Simulation summary

Ta4HfW5 [P4/mmm] was studied in vdW-DF (remark: doubtful: it includes the strain energy of another functional's geometry), where its E_form equals -0.03 eV atom⁻¹. Within rev-vdW-DF2, MoCuSe3Te [Pm] is found to have an E_form of -0.14 eV atom⁻¹. Pt7Ge [Fm-3m] was studied in LAK (remark: doubtful: it includes the strain energy of another functional's geometry), where its E_form equals -0.08 eV atom⁻¹. Mo2PtTe3Se3 [R3] was studied in r2SCAN+rVV10, where its E_form equals -0.18 eV atom⁻¹. Ni2PtCoSi4 [I4mm] was studied in r²SCAN, where its E_form equals -0.27 eV atom⁻¹. Within HSE06, AsTe [Fm-3m] is found to have an E_form of 0.17 eV atom⁻¹. Within PBEsol, AlRu5Ta4 [P4/mmm] is found to have an E_form of -0.42 eV atom⁻¹. SnZrS4 [C2/m] was studied in LDA, where its E_form equals -1.12 eV atom⁻¹. Within r²SCAN, Ta2SiGe3 [C2] is found to have an E_form of -0.20 eV atom⁻¹. ZnPb3Se2Te2 [R3m] was studied in r²SCAN, where its E_form equals -0.50 eV atom⁻¹. Within r²SCAN, SnHg2SiAs4 [Ama2] (remark: doubtful: it includes the strain energy of another functional's geometry) is found to have an E_form of 0.05 eV atom⁻¹. Within GAM, Pt2VZrSe8 [P2/m] (remark: doubtful: it includes the strain energy of another functional's geometry) is found to have an E_form of -0.26 eV atom⁻¹. Ag3Ni4 [I4/mmm] was studied in LDA (remark: doubtful: it includes the strain energy of another functional's geometry), where its E_form equals 0.18 eV atom⁻¹. InTiBr6 [R-3] was studied in LDA (remark: doubtful: it includes the strain energy of another functional's geometry), where its E_form equals -1.29 eV atom⁻¹. Within r2SCAN+D3(BJ), In2SeS [R3m] is found to have an E_form of -0.70 eV atom⁻¹. In5Au3Ag3Pd [P3m1] was studied in r²SCAN, where its E_form equals -0.09 eV atom⁻¹.